formula; symmetry; experiment; functional; remark; result
chromium orthoniobate; I4₁md; -; r2SCAN+U; -; "max. atomic moment 2.41 Bohr magnetons; net magnetization 0.00 T; energy of the lowest non-ferromagnetic order relative to the ferromagnetic state -1 meV per magnetic atom"
Ca₂Sc₂FeAl₃ intermetallic; P4/mmm; -; r2SCAN; -; "max. atomic moment 3.09 Bohr magnetons; net magnetization 0.16 T; magnitude of the spin polarization at the Fermi level 7 %; energy of the lowest non-ferromagnetic order relative to the ferromagnetic state 5 meV per magnetic atom"
MnFe₂ intermetallic; Cmcm; -; r2SCAN; the magnetic order is undecided; "max. atomic moment 3.61 Bohr magnetons; net magnetization 2.78 T; magnitude of the spin polarization at the Fermi level 52 %"
Heusler Co2MnSi; Fm-3m; ordered moment = 3.57 μB (Heusler, for Mn), saturation magnetisation = 1.256 T (L21); r2SCAN; -; "max. atomic moment 3.08 Bohr magnetons; net magnetization 1.34 T; magnitude of the spin polarization at the Fermi level 100 %; energy of the lowest non-ferromagnetic order relative to the ferromagnetic state 182 meV per magnetic atom"